Calculated properties

[LAK on r2SCAN geometries] reduced-density amorphous InGaZnO4 (ρ = 5.24 g cm⁻³), Ga atom (bonded to 4 O; 3.58 Å from the defect) at interstitial H (charge +1; as a hydroxyl; nearest metals Ga at 2.5 Å, Zn at 2.7 Å, In at 2.9 Å, Ga at 3.0 Å and In at 3.0 Å) (remark: such values missed their lab check; a learned potential made the glass): quadrupole coupling C_Q of ⁷¹Ga = 11.6 MHz